[PBE0-D3(BJ)//ωB97X-D3(BJ)] gas-phase dissociative electron attachment e⁻ + SiH2(OiPr) → SiH(OiPr)⁻ + H (remark: not checked against measurements): thermodynamic threshold (T = 0 K) = 1.88 eV
[PBEsol ΔSCF on r2SCAN+rVV10 geometries] clean Ru(0001), surface Ru atom (bonded to H and 9 Ru, and to C of the adsorbate; 0.1 Å above the adsorbate-free surface's top heavy atom) beside the adsorbed product of the step NMe2* → MeN=CH2* + H* (earlier: NMe2 is adsorbed alone), coverage = 0.99/nm2 (remark: its lab check passed, but had no case like this; the product may have lower forms): Ru 3d5/2 core-level binding energy (CLBE, Fermi-level reference, aligned to one measured peak) = 279.73 eV, binding energy offset of the ruthenium 3d5/2 photoemission peak from the substrate's own peak = -0.26 eV
[B2GP-PLYP-D3(BJ)//ωB97X-D3(BJ)] gaseous Zr(SiCl3)Cl3, name: trichloro(trichlorosilyl)zirconium (remark: not checked against measurements): vertical ionization energy = 9.69 eV, adiabatic IE with rearrangement upon ionization = 8.84 eV, VEA = 1.78 eV, electron affinity (adiabatic) = 2.30 eV, first VDE of the corresponding monoanion = 2.71 eV
[r2SCAN with HSE06 band edges] rhombohedral barium titanium oxide, As at an interstitial site (remark: a lower state may be missing; an unsure finite-size correction; the host's gap is unsure): (5+/3+) transition level above the valence band = 1.24 eV, (5+/3+) transition level below the conduction band = 2.72 eV
[r2SCAN] titanium mononitride (TiN) (#225), F at an interstitial site, most favorable position, F surrounded by 4 Ti and 4 N atoms: partial charge on fluorine from Bader analysis = -0.77 e, QTAIM atomic basin volume of F = 6.7 Å^3
[harmonic transition-state theory on rev-vdW-DF2] reaction Ir(MeCp)(chd)* + O* → Ir(chd)* + cyclo[C(CH3)(O)CHCHCHCH]* on Ir(111), chd: 1,3-cyclohexadiene (remark: this method missed its lab check on barriers; the path may rise further; only an estimate, as no saddle converged): log10 of the forward reaction rate per site in s⁻¹ at unit coverages and 200 °C = 6.5, log10 of the forward reaction rate per site in s⁻¹ at unit coverages and 300 °C = 7.6, log10 of the forward reaction rate per site in s⁻¹ at unit coverages and 400 °C = 8.4, 300 °C reverse rate constant per site at unit coverages, log10(k/s⁻¹) = -13.9
[r2SCAN+rVV10] α-cristobalite SiO2(101) surface with 4.9 single silanols/nm², etch step (*O)3SnF + HCl(g) → (*O)2SnClF···*OH (HCl adding across the Sn-O back bond; Sn in place of the reacting Si atom), 1.63 nm² slab model: Sn-Cl distance at the transition state (a bond that the reaction forms) = 2.68 Å, O-H distance at the transition state (a bond that the reaction forms) = 1.47 Å, chlorine–hydrogen separation in the transition state for the bond that breaks = 1.40 Å, lower-bound value of the transition structure's imaginary frequency = 269 cm^-1
[r2SCAN+rVV10] a-Si3N4 (4.3 F nm⁻², 4.3 NH nm⁻²), etch step (*N)2SiF2 + CHF3(g) → (*N)SiF3 + *N(CHF2) (CHF3 breaking the Si-N back bond; once the site has reacted with 1 HF), 1.16 nm² slab cell, reaction at the Si with starting bonds of 1.58 and 1.58 Å to F and 1.72 and 1.74 Å to N, of which the 1.72 Å one is cleaved (remark: its edge-sharing tetrahedra may be unusually reactive; one patch of a glass that a learned potential made; one site of one small amorphous model; the surface is metastable, as it has a lower form): ΔE_ZPE for forming the product from the separated reactants = 0.05 eV
[r2SCAN ΔSCF on r2SCAN+rVV10 geometries] clean (110) surface of RuAl, C atom (bonded to 2 H and C, and to 2 Ru of the surface; one of 2 alike) of intact adsorbed (2,4-dimethylpentadienyl)(ethylcyclopentadienyl)ruthenium, coverage = 1.00/nm2 (remark: its lab check passed, but had no case like this; partly dissociated, with a bond stretched by over 18%): C 1s core-level binding energy (CLBE, Fermi-level reference, aligned to one measured peak) = 284.14 eV
[transition-state theory on HSE06-D3(BJ)//r2SCAN+rVV10] Cu2O(100) with bridging OH at an areal density of 5.6/nm², standing in for copper's native oxide, reaction O-H* + Ru(EtCp)(dmpd) → O-Ru(EtCp)* + Hdmpd (Ru(EtCp)(dmpd) = (2,4-dimethylpentadienyl)(ethylcyclopentadienyl)ruthenium), surface cell area 1.43 nm², p = 10 Pa (remark: not checked against measurements): E_a,des of the gaseous product at 250 °C (Arrhenius) = 0.74 eV, log10 of the rate coefficient for desorption of the gaseous product in s⁻¹ at 250 °C = 12.5
[r2SCAN+rVV10] single Y atom on bicrystalline freestanding monolayer h-BN, 21.8° tilt boundary, 5-7 ring structure with B-B bonds (remark: not checked against measurements): top-to-bottom penetration barrier (E_b) from the as-landed adsorbed state = 4.45 eV, permeation barrier through the sheet from the lower side, relative to the adsorption site where the atom lands = 4.45 eV
[r2SCAN+rVV10] clean W(110), reaction Hf(NMe2)4 → Hf(NMe2)3* + NMe2* (Hf(NMe2)4 = tetrakis(dimethylamido)hafnium) at a full inhibitor layer of 1,3-diisopropylimidazol-2-ylidene (bound by IiPr → C9H15N2* + ½ H2; 1.3 per nm²), slab cell with a surface area of 1.48 nm² (remark: not checked against measurements; from a constrained structure, not a true saddle; the top may be a constrained point on the way into the layer): E_TS − E(separated reactants) = -0.57 eV, transition-state energy relative to the adsorbed state = 0.54 eV, inhibitor-induced shift in transition-state energy (inhibited minus uninhibited surface, each at its best site) = 3.01 eV
[r2SCAN+rVV10//rev-vdW-DF2] elementary step CH3CHNCH3* → CH3CNCH3* + H* on the Si-terminated (011) surface of MnP-type RhSi (axes b < a < c) (remark: the same calculation in rev-vdW-DF2 missed its lab check): forward activation barrier from the adsorbed reactant = 0.73 eV, apparent activation energy relative to the gas-phase reactant = -1.05 eV
[r2SCAN] gallium zinc oxide (amorphous, 1 Ga per 2 Zn), O atom (bonded to 2 Ga and 2 Zn; 3.36 Å from the defect) at an O vacancy (charge +2; the missing O was bonded to 2 Ga and 2 Zn; nearest metals Zn at 1.6 Å, Zn at 2.1 Å, Ga at 2.4 Å, Ga at 2.9 Å and Zn at 3.1 Å) (remark: not checked against measurements; a learned potential made the glass; includes a lasting rearrangement of the glass; without the cell's charged background, about 0.2 eV higher per unit of positive charge; with the core hole its sign may differ): O 1s binding energy shift without final-state effects, relative to the O average in the defect-free film = -0.06 eV, defect-induced initial-state shift in the O 1s binding energy of the same atom = -0.26 eV
[optB88-vdW//rev-vdW-DF2] reaction AlH3(N(CH3)3)* → AlH3* + N(CH3)3* on Al/Ni-terminated NiAl(110) precovered with 1.2 acac per nm², 1.64 nm² cell, acac: acetylacetonate (remark: the same calculation in rev-vdW-DF2 missed its lab check on clean surfaces' barriers; only an estimate, as no saddle converged): forward activation barrier from the adsorbed reactant = 0.72 eV, apparent activation energy relative to the gas-phase reactant = -1.12 eV
[optB86b-vdW] monolayer SnSe2 on a polar monolayer of α-In2Se3-type In2S3, 1×1 on 1×1 cells, the polar layer strained to fit, the polar layer's dipole towards SnSe2, which lies on its fourfold side (remark: not checked against measurements): binding energy per area between adjacent layers = 19.65 meV/Å², perpendicular distance between facing atomic planes of neighbouring layers = 2.980 Å, out-of-plane electrostatic potential difference Δφ, vacuum above minus below = 1.425 V
[HSE06] HfO2 (polar orthorhombic Pca2₁) doped with Sr on 6.25% of the cation sublattice and charge-balanced by vacancies on 3.12% of O sites, no applied stress, one SQS realization with cell contents Hf30Sr2O62 (remark: not checked against measurements): calculated band-gap energy (counting any defect levels) = 5.22 eV
[PBEsol] praseodymium-doped tetragonal HfO2 (space group P42/nmc) with Pr on 12.5% of its cation sites and compensating vacancies on 3.12% of its O sites, no applied stress, one SQS realization with cell contents Hf28Pr4O62 (remark: not checked against measurements; the tetragonal cell is distorted, and is tetragonal only on average): pseudocubic lattice parameter, shortest axis = 5.112 Å, b_pc (a_pc ≤ b_pc ≤ c_pc) = 5.121 Å, longest pseudocubic lattice constant = 5.167 Å
[LDA] rs-Al0.67Sc0.33N with 8.33 cation% Mg and 8.33 cation% Hf, no applied stress, one SQS realization with cell contents Al24Sc16Hf4Mg4N48 (remark: not checked against measurements): a = 4.244 Å
[rev-vdW-DF2] NiCp2 adsorbed on bare C54-TiSi2(001), adsorbed without dissociation, 0.64/nm² (remark: may include a relaxation of the slab itself; partly dissociated, with a bond stretched by over 18%; the thin slab distorts; the surface is metastable, as it has a lower form; a bond of the surface opens): shortest Ni-Ti bond length between adsorbate and surface = 2.56 Å
[PBEsol] silicon (Si) (#227), ordered alloy with Be substituting for 1 of 16 Si atoms, neutral Si15Be supercell, space group F-43m: lattice constant a_avg expressed for the parent unit cell = 5.393 Å
[HSE06 ΔSCF on r2SCAN+rVV10 geometries] hydroxylated α-Al2O3(0001) slab carrying 15.3 bridging OH groups per square nanometer of surface, Si atom (bonded to 2 H and 2 I, and to O of the surface) of intact adsorbed SiH2I2, coverage = 0.73/nm2 (remark: its lab check passed, but had no case like this): Si 2p3/2 core ionization energy (relative to the vacuum level of the surface with no adsorbate, calibrated using one experimental peak) = 106.00 eV
[LAK + Boltzmann transport with a constant mean free path] Y5Ge4 (#64), r2SCAN-optimized geometry with lattice parameters b < c < a (remark: the same calculation in r2SCAN missed its lab check; so anisotropic that a polycrystal's value can lie far from the mean): ordinary low-field Hall coefficient R_H for B ∥ a at 295 K (negative for electrons) = 12.9 ×10⁻¹⁰ m³/C, ordinary low-field Hall coefficient R_H for B ∥ b at 295 K (negative for electrons) = 5.72 ×10⁻¹⁰ m³/C, R_H (ordinary, B → 0, B ∥ c, T = 295 K, negative if electron-like) = 2.43 ×10⁻¹⁰ m³/C, ordinary Hall coefficient R_0 in the weak-field limit at 295 K, averaged over directions (negative for electron-like carriers) = 7.02 ×10⁻¹⁰ m³/C
[r2SCAN+rVV10] AlN:Mg,O (rock salt, Mg cation fraction 4.17%, O anion fraction 4.17%), no applied stress, one SQS realization with cell contents Al46Mg2N46O2: Al effective coordination number = 6.0, mean bond length around Al = 2.017 Å, Mg effective coordination number = 6.0, mean bond length around Mg = 2.090 Å, O effective coordination number = 5.9, mean bond length around O = 2.072 Å